Simulation summary

PdCu$_{2}$Be$_{6}$ in I4/mmm, neutral missing Cu atom, copper chemical potential at its upper limit
functional: r2SCAN+rVV10
E$_{f}$: 1.50 eV